Simulation summary

1. F in an interstitial site at the (111) twin boundary of MnP-structured NiSi, one segregated atom for every 1.14 nm² of boundary: r²SCAN (remark: not checked against measurements) segregation energy at the most stable site, relative to an interstitial site in bulk NiSi (negative = favourable) -1.56 eV